DFT results

According to r2SCAN-L, KHCl₂ (I4/mcm, no. 140) has an average volume per atom of 22.8 A^3/atom. According to HSE06, NbW₂CN₂ (Cm, no. 8) has a calculated E_gap of 0.00 eV. According to PET-MAD-S 1.6 (machine-learned potential), TaNb₃As₂P₂ (Cm, no. 8) has a Voigt–Reuss–Hill shear modulus of 95.09 GPa, a Young's modulus E in the Hill approximation of 238.3 GPa, a highest Γ-point phonon frequency of the simulation cell of 376.9 cm-1, a Nb₂AsP–Ta₂AsP mixing energy (Cm endmembers as reference) of -0.519 meV atom⁻¹, an isotropic Poisson ratio (VRH) of 0.253 and an aggregate compressional wave velocity VP of 5.874 km/s. According to ωB97X, Sr₃STe₂ (P3̄m1, no. 164) has a calculated E_gap of 6.85 eV. At the RS-DDH level, MgBe₂Se₃ (Cc, no. 9) (lattice fixed to that of MgBe₂S₃) shows a calculated E_gap of 3.42 eV. According to PBEsol+D3, Ca₂BiCl (R3̄m, no. 166) (remark: doubtful: it includes the strain energy of another functional's geometry) has a ΔEf of -1.43 eV atom⁻¹. At the r2SCAN level, Ga₄S₄TeSe (Imm2, no. 44) (remark: doubtful: two programs disagree under PBEsol) shows a mean distance to the closest neighbouring atom of 2.325 Å. At the DD-r2SCANH+SOC level, Lu₃CuO₆ (P1̄, no. 2) (+2% [100] uniaxial strain) shows a calculated direct gap Eg,dir of 2.770 eV.